Ru2Si (#62), stoichiometric crystal by PBEsol + transition-state theory with r²SCAN vibrations (remark: the same calculation in r2SCAN missed its lab check on diffusion in compounds; a lower path may exist) -> E_a of Ru net-transport diffusivity (not tracer) at 300 °C, ∥ c 3.65 eV, log10 of the mass-transport (non-tracer) diffusion coefficient of Ru along the c axis in cm²/s at 100 °C -50.4, log10 of the mass-transport (non-tracer) diffusion coefficient of Ru along the c axis in cm²/s at 300 °C -33.2, log10 of the mass-transport (non-tracer) diffusion coefficient of Ru along the c axis in cm²/s at 400 °C -28.4
Al3Ru2 (#139), 0.2 at.% excess Ru by r²SCAN + transition-state theory with r²SCAN vibrations (remark: this method missed its lab check on diffusion in compounds; uses lower magnetic states in which it wasn't relaxed; a lower path may exist) -> local Arrhenius slope −k_B ∂ln D/∂(1/T) at 300 °C for net-transport, non-tracer D of Ru within the basal plane 2.36 eV, common logarithm of the basal-plane net-transport diffusivity (not the tracer value) of ruthenium in cm²/s at 100 °C -35.7, common logarithm of the basal-plane net-transport diffusivity (not the tracer value) of ruthenium in cm²/s at 300 °C -24.5, common logarithm of the basal-plane net-transport diffusivity (not the tracer value) of ruthenium in cm²/s at 400 °C -21.4, frequency factor D_0 for net ruthenium transport perpendicular to the c axis (not tracer diffusion) 0.0002 cm²/s, activation volume for Ru diffusion perpendicular to the c axis, net transport rather than tracer 0.45 atomic volumes